DFT results

Formula, Symmetry, System, Method, Remark, Result
BaN3V, Cmcm, at 8 GPa, HSE06, -, volume 14.4 Å³ per atom
laitakarite (Bi4SSe2), -, at 4.5 GPa, r2SCAN+D3(BJ), -, change in volume -8.961 %
Mg4Mn4Sn3Ge, I4mm, -, PET-OMat-S (machine-learned potential), -, volume 19.1 Å³ per atom
SnZr3, Pm-3m, -, r2SCAN, -, density 7.311 g/cm³; mean distance to the nearest neighbour 3.158 Å; lattice constant a 4.467 Å; mean distance from the Zr site to its 12 nearest neighbours 3.158 Å
Na3TeF, Pm-3m, +1.2% uniaxial strain along [111], HSE06, -, computed smallest direct gap 3.441 eV
SrLa2YRu, P4/mmm, -, r2SCAN, -, volume 35.9 Å³ per atom
AsGaGeS, P3m1, -, TM, doubtful: it includes the strain energy of another functional's geometry, energy of formation -0.34 eV per atom
BaSrSn, F-43m, -, PET-MAD-S 1.6+D3(BJ) (machine-learned potential), -, energy of formation -0.75 eV per atom
Pb2SiS4, Ama2, -, LDA, doubtful: it includes the strain energy of another functional's geometry, energy of formation -0.67 eV per atom
Br4Cl2TeTl2, I4/m, -, revPBE0, -, volume 37.3 Å³ per atom
CuGdO2, P63/mmc, at 3 GPa, HSE06, -, volume 15.7 Å³ per atom
AlKS2, I-42d, lattice fixed to that of KAlSe2, HSE06, -, computed band gap 4.10 eV
LaCuOTe, P4/nmm, on the lattice of AcCuOTe, HISS, without LO-TO splitting, top optical phonon 410 cm⁻¹
CdMg2S5Zn2, R3m, -, MS0, -, computed smallest direct gap 2.587 eV
CGaMo2 MAX phase, P63/mmc, -2% [1-100] uniaxial strain, HSE06, -, "density of states within about 0.2 eV of the Fermi level 0.427 states/eV per atom; energy relative to the unstrained cell 4.032 meV/atom; uniaxial stress, positive in tension -5.389 GPa"
N2PSnZr4, P-6m2, -, HSE06, -, volume 16.1 Å³ per atom